DFT results

- InScK₂O₄ (space group No. 187), 2 + 2 superlattice: PBEsol onset of strong absorption (10 per μm) 4.252 eV, reflectance at 589 nm 12.75 %, refractive index at 589 nm 2.111, extinction coefficient at 589 nm 0.000, refractive index at 193 nm 2.164, extinction coefficient at 193 nm 0.773